DFT results

Within PBEsol on rescaled r²SCAN geometries (VASP), Si on Ga's site at the intrinsic stacking fault on (111) in GaAs in F-43m (charge +1, relative to its site in the bulk on the polar fault's lower-energy side) (remark: not checked against measurements; uncertain by about 0.005 eV from the potential step across the fault) is found to have a segregation energy in a hexagonally stacked layer 0.4 Å from the fault centre towards the cation face of -0.010 eV, a relative defect energy ΔE at a hexagonal (h) site 2.9 Å from the fault mid-plane towards the anion-polar face of 0.008 eV and a relative energy of the site with local cubic stacking 3.7 Å from the fault midplane on the cation-face side of -0.014 eV.

Within PBE0-D3(BJ), the gas-phase reaction GaH2(OH) → GaH(OH) + H is found to have a R(Ga-H_LG) in the reactant, LG = leaving group of 1.549 Å, a Σ(Wiberg-Mayer bond orders) to the leaving ligand of 0.91, a relaxed force constant of the dissociating bond of 231 N/m, a QTAIM charge of the leaving ligand in the reactant of -0.38 e and a D_e (frozen fragment geometries) of 334 kJ mol⁻¹.

the conversion of IrCl(CO)3(g) + 2 Al(CH3)3(g) into IrAl(s) + Al(CH3)2Cl(g) + 3 CO(g) + 4 CH3(g) was studied in RPBE//rev-vdW-DF2 (remark: this method missed its lab check, putting depositions too far uphill), where its E_elec(products) − E_elec(reactants) equals 5.72 eV, its free energy of reaction, ΔG_r, at 200 °C and a partial pressure of 1 bar for each gas equals 2.07 eV, its free energy of reaction, ΔG_r, at 300 °C and a partial pressure of 1 bar for each gas equals 1.41 eV and its free energy of reaction, ΔG_r, at 400 °C and a partial pressure of 1 bar for each gas equals 0.76 eV.

Within hybrid DFT (HSE06), Cl occupying the oxygen site in underdense a-InGaZnO4 (ρ = 4.75 g cm⁻³) (mean over sites, Fermi level at the conduction band minimum, against ½Cl2 and ½O2) (remark: a learned potential made the glass; not checked against measurements; some of its traps are shallow in r2SCAN, and may ionise in a larger cell) is found to have an E_f (q = -1) of 1.70 eV.